Simulation summary

Formula  Symmetry  Case  Functional  Remark  Result
Ta2V3Ni intermetallic  R-3m  v(Ta) (q = 0), 24-atom host supercell  r²SCAN  -  average outward breathing displacement of the defect's nearest neighbours 0.002 angstrom; maximum change in position of a host atom 0.067 angstrom
GaAlMgSe2Te2  C2  -  HSE06  -  mean nearest-neighbour (NN) distance of gallium for a coordination number of 4 2.526 angstrom; mean nearest-neighbour (NN) distance of aluminum for a coordination number of 4 2.514 angstrom
alpha-germanium(II) sulfide  -  Sb(Ge), on 1 of 16 sublattice sites  rVV10  doubtful  ΔE_sub 0.94 eV
Pd2Au6Al intermetallic  C2/m  (100)-oriented surface, 7.0 Å slab  vdW-DF3-opt2  doubtful: it includes the strain energy of another functional's geometry  E_surf 1.16 J/m2
AlGa2BP4  P3m1  P(Al) (q = 0), 32-atom host supercell  HSE06  doubtful  total magnetization of the cell 0.500 Bohr magnetons; maximum local spin moment 0.055 Bohr magnetons
yttrium iridium oxide (Y6IrO12)  R-3  V(O) (q = 0) (next to 4 Y), 38-atom host supercell  PBEsol  -  total magnetization of the cell 4 Bohr magnetons; maximum local spin moment 1.001 Bohr magnetons
platinum palladium selenide (PtPd4Se8)  R-3m  Mo(Pd) (site 1 of 2), 6.25% Mo substitution  r²SCAN+SOC  -  density of states within about 0.4 eV of the Fermi energy 0.421 states/eV per atom
HfTiCN  Pmm2  Ti(Hf) (q = 0) (next to 2 C and 4 N), 32-atom host supercell  r²SCAN  -  density of states within about 0.4 eV of the Fermi energy 0.287 states/eV per atom
Y6Co2Zn intermetallic  Immm  Fe(Co) (9-fold site), on 1 of 8 sublattice sites  r²SCAN+rVV10  doubtful: it includes the strain energy of another functional's geometry  ΔE_sub 0.26 eV
monoclinic magnesium wolframate  -  Cu(Mg), on 1 of 4 sublattice sites  HSE06  -  ΔE_sub 4.96 eV
Mg2Li4SiGe  Cmm2  P(Si), on 1 of 4 sublattice sites  r²SCAN+D3(BJ)-ATM  doubtful: the moment doesn't fit the electron count, so bands are partly filled on this k-mesh  calculated energy separation between the highest filled and lowest empty states 0.000 eV
AlGaAsSb  P3m1  -  r²SCAN  -  calculated energy separation between the highest filled and lowest empty states 0.063 eV
AuAg2S2  I4/mmm  -  r²SCAN+D3(BJ)  -  density of states within about 0.4 eV of the Fermi energy 0.218 states/eV per atom
tantalum niobium titanium carbide (TaNb4Ti2C7)  R-3m  -  MACE-MPA-0 (machine-learned potential)  -  compression modulus 314 GPa
tantalum niobium titanium carbide (Ta2Nb2TiC5)  R3m  Ta(Nb) (q = 0) (site 1 of 2), 40-atom simulation cell, with respect to the elemental phases  r²SCAN+rVV10+SOC  doubtful: it includes the strain energy of another functional's geometry  formation enthalpy -0.09 eV
MnCrO2F2  Cmmm  -  HSEsol  doubtful  calculated electronic band gap 1.34 eV